First-principles data

Gd2NF3 in Ibam | DFT-r2SCAN | Neel temperature 4.1 K | mean field temperature 9.0 K | Curie Weiss temperature -10 K | magnon bandwidth 0.60 meV | fastest magnon speed 0.19 km/s | slowest magnon speed 0.12 km/s